First-principles data

W(110) surface with a 1/2 ML (2×1) oxygen overlayer in threefold sites, surface W atom (bonded to O and 10 W, and to Si of the adsorbate; 1.1 Å below the adsorbate-free surface's top heavy atom) beside the adsorbed product of the step SiH3(NiPr2) → SiH3* + NiPr2*, adsorbate coverage of 0.88 per nm² by RPBE ΔSCF on r²SCAN+rVV10 geometries (remark: its lab check passed, but had no case like this; the product may have lower forms) => W 4f7/2 core-level binding energy relative to E_F (calibrated against one experimental peak) 31.31 eV, W 4f7/2 core-level shift with respect to the substrate line -0.08 eV
clean wz-ZnO(10-10) surface, W atom (in F4W; bonded to 4 F, and to 2 O of the surface) of the adsorbed product of the step WF5* → WF4* + F* (earlier: WF6 dissociates at its bond to F), adsorbate coverage of 0.75 per nm² by PBEsol ΔSCF on r²SCAN+rVV10 geometries (remark: its lab check passed, but had no case like this; its calibration, in a metal, may not carry over; the product may have lower forms; less sure, as electrons probably drifted into a level that the hole pulls down; functionals disagree widely; less sure for a transition metal in a compound) => W 4f7/2 binding energy (referenced to the vacuum level of the adsorbate-free surface, calibrated to one measured line) 40.95 eV